compound  space group  theory  polycrystalline transverse sound velocity [km s⁻¹]  Debye characteristic temperature from elastic data [K]
PtRh3Cu2Al6  I4mm  DFT-PBEsol  2.944  415.0